First-principles data

r²SCAN predicts that an O atom (bonded to 2 In and 2 Zn; 3.11 Å from the defect) at interstitial H (charge -1; as a hydroxyl; nearest metals In at 2.5 Å, In at 2.7 Å, Zn at 2.7 Å, In at 2.7 Å and In at 2.9 Å) in amorphous InGaZnO$_{4}$ with a low mass density of 5.53 g cm⁻³ (remark: not checked against measurements; a learned potential made the glass; metals trap two of the electrons, and in HSE06 such forms are almost never as stable as charge +1; includes a lasting rearrangement of the glass; without the cell's charged background, about 0.2 eV higher per unit of positive charge; with the core hole its sign may differ) has an initial-state O 1s core-level shift (CLS) from the mean O binding energy in the defect-free film of -0.64 eV and a ΔE$_{B}$(O 1s, initial state) with respect to the same site in the defect-free cell of -0.46 eV.
r²SCAN gives an O atom (bonded to 2 In and 2 Zn; 2.85 Å from the defect) at an O vacancy (charge +2; the missing O was bonded to 1 In and 3 Zn; nearest metals In at 2.1 Å, Zn at 2.3 Å, Zn at 2.7 Å, Zn at 3.1 Å and Zn at 3.2 Å) in amorphous indium-zinc oxide (1:3 In:Zn) (remark: not checked against measurements; a learned potential made the glass; without the cell's charged background, about 0.2 eV higher per unit of positive charge; with the core hole its sign may differ) an initial-state O 1s core-level shift (CLS) from the mean O binding energy in the defect-free film of 0.14 eV and a ΔE$_{B}$(O 1s, initial state) with respect to the same site in the defect-free cell of 0.26 eV.
r²SCAN gives an O atom (bonded to 2 In and 1 Zn; 3.47 Å from the defect) at an O vacancy holding one H (charge -1; as H on metal; the missing O was bonded to 1 In, 1 Ga and 2 Zn; nearest metals In at 1.8 Å, Zn at 2.0 Å, Zn at 2.3 Å, Ga at 2.7 Å and Ga at 3.5 Å) in amorphous In-Ga-Zn-O (In:Ga:Zn = 2:1:1) (remark: not checked against measurements; a learned potential made the glass; it may ionize in a larger cell; metals trap two of the electrons, and in HSE06 such forms are almost never as stable as charge +1; without the cell's charged background, about 0.2 eV higher per unit of positive charge; with the core hole its sign may differ) an initial-state O 1s core-level shift (CLS) from the mean O binding energy in the defect-free film of -0.63 eV and a ΔE$_{B}$(O 1s, initial state) with respect to the same site in the defect-free cell of -0.15 eV.
r²SCAN predicts that an O atom (bonded to 3 In; 2.91 Å from the defect) at an O vacancy (charge 0; the missing O was bonded to 3 In; nearest metals In at 1.7 Å, In at 1.8 Å, In at 2.8 Å, In at 3.3 Å and In at 3.7 Å) in amorphous indium-zinc oxide (2:1 In:Zn) (remark: not checked against measurements; a learned potential made the glass; with the core hole its sign may differ) has an initial-state O 1s core-level shift (CLS) from the mean O binding energy in the defect-free film of -0.05 eV and a ΔE$_{B}$(O 1s, initial state) with respect to the same site in the defect-free cell of 0.11 eV.
r²SCAN gives an O atom (bonded to 4 In; 3.11 Å from the defect) at interstitial H (charge +1; as a hydroxyl; nearest metals In at 2.4 Å, In at 2.6 Å, In at 2.7 Å, Zn at 2.7 Å and In at 3.1 Å) in amorphous In-Ga-Zn oxide (In:Ga:Zn = 4:1:1) (remark: not checked against measurements; a learned potential made the glass; without the cell's charged background, about 0.2 eV higher per unit of positive charge; with the core hole its sign may differ) an initial-state O 1s core-level shift (CLS) from the mean O binding energy in the defect-free film of -0.15 eV and a ΔE$_{B}$(O 1s, initial state) with respect to the same site in the defect-free cell of 0.13 eV.
r²SCAN gives an O atom (bonded to 4 Zn; 3.70 Å from the defect) (the lower in shift of 2 such) at interstitial H (charge -1; as a hydroxyl; nearest metals Zn at 2.3 Å, Zn at 2.4 Å, Ga at 2.5 Å, Zn at 2.5 Å and Zn at 2.6 Å) in amorphous gallium-zinc oxide (1:5 Ga:Zn) (remark: not checked against measurements; a learned potential made the glass; it may ionize in a larger cell; metals trap two of the electrons, and in HSE06 such forms are almost never as stable as charge +1; includes a lasting rearrangement of the glass; without the cell's charged background, about 0.2 eV higher per unit of positive charge; with the core hole its sign may differ) an initial-state O 1s core-level shift (CLS) from the mean O binding energy in the defect-free film of -0.50 eV and a ΔE$_{B}$(O 1s, initial state) with respect to the same site in the defect-free cell of -0.67 eV.